Computed values

Calculations on CuHgInTe₃ (Cm) with HSE06 with spin-orbit coupling where it matters, at 300 K yield a HSE06 hole DOS mass of 0.36 m_e.

With r2SCAN, without spin-orbit coupling, at 300 K, we obtain for Ca₂Cu₂HfS₅ (C2/m) an electron DOS mass of 0.67 m_e and a density of states effective mass of holes mdh of 1.12 m_e.

With r2SCAN, we obtain for the (100) surface of Sc5AsSe4 (Immm) (remark: on (100), with the saddle 0.26 eV below the gas) a ΔE‡_diss from H₂(g) (r²SCAN) of 0 eV.

Calculations on Ni₁₄ZnSi (I4/mmm) with r2SCAN yield a compression modulus of 212 GPa.

Calculations on Ta₂Ni₃Ga (P6₃/mmc) with r2SCAN+rVV10 yield a total magnetic moment per atom of 0.4 μB/atom.

Calculations on TiGeO₄ (P4̄2₁m) with G0W0 from r2SCAN yield a theoretical fundamental band gap from G₀W₀ of 3.51 eV.

Calculations on LaIrAs (I4₁md) with PBEsol yield a compression modulus of 128 GPa.

Calculations on a (0001)-oriented Co₂Ga₂Ge surface (P3̄m1) (no spin) with r2SCAN+rVV10 yield a surface energy σ of 1.9 J m⁻².

Calculations on a (2 0 3̄)-oriented Zr₉C₄O₂ surface (C2/m) with r2SCAN yield a work function of 3.4 eV.

Calculations on AgGaTeSe (I2₁2₁2₁) with r2SCAN+rVV10 yield a rigidity modulus of 16 GPa and a Young's modulus E of 43 GPa.

Calculations on the (105) surface of TlAc4Te3 (I4/mmm) with r2SCAN+rVV10 yield a work function of 2.9 eV.

Calculations on the (010) surface of CsBiCdTe3 (Cmcm) with HSE06, as a correction to r2SCAN+rVV10 yield a HSE06 ionization potential of 3.35 eV and a HSE06 electron affinity of 2.04 eV.

With HSE06, we obtain for CsLuHgTe3 (Cmcm) a theoretical smallest direct gap of 1.67 eV and a theoretical electronic band gap Eg with SOC included of 1.41 eV.

Calculations on Sr12Co5SnSi12O42 (P1) with r2SCAN+U yield an enthalpy of formation of -3.0 eV atom⁻¹.

Calculations on the (201) surface of Sc4As3Te (Cmmm) with r2SCAN yield a work function of 3.7 eV.

Calculations on Hg2Ge2Sb3P (C2) with r2SCAN+rVV10 yield a density of 6.86 g cm⁻³, a decomposition energy (negative if stable) of 96 meV per atom, a cohesion energy of 2.60 eV atom⁻¹ and a N(EF) of 0.01 per eV per atom.

With r2SCAN+rVV10, we obtain for a (1 1 0)-oriented Sc₄ZrO surface (C2/c) a work function of 3.2 eV.

With r2SCAN+rVV10, we obtain for Sb₃O₄F (P2₁/c) a rigidity modulus of 17 GPa and a Young's modulus E of 43 GPa.

With r2SCAN+U, we obtain for Li₇W₅O₁₆ (P1) a mean atomic volume of 11 Å3/atom.

Calculations on zinc blende gallium arsenide with QSGW with the vertex yield an Eg (QSGW with vertex corrections) of 1.38 eV and a minimum vertical gap Eg,dir at the vertex-corrected QSGW level of 1.38 eV. As measured, it has a band gap of 1.42 eV (sphalerite, 298 K) and a band gap of 1.43 eV (sphalerite, at Γ).

With r2SCAN+rVV10, we obtain for ZnFeCrO4 (Imma) (remark: the magnetic order is undecided) a total magnetic moment per atom of 0.3 μB/atom.

Calculations on MgNiGe2O6 (R3) with r2SCAN+U yield a rigidity modulus of 107 GPa and a Young's modulus E of 273 GPa.

Calculations on a (112̄0)-oriented iridium trioxide surface (R3̄c) with r2SCAN (remark: on (11−20), nearest to Ir and O) yield a r2SCAN saddle-point energy for H₂ dissociation of 0.34 eV.

Calculations on ordered Sn₀.₇₅Ge₀.₂₅O₂ (Immm) with a search for surface states (r2SCAN) (remark: may differ on a face or cut of like energy) yield a theoretical in-gap extent of unoccupied surface states below the bulk CBM of 0.00 eV, a theoretical band gap narrowing due to occupied surface states of 0.37 eV and a theoretical total extent of surface states into the band gap of 0.37 eV.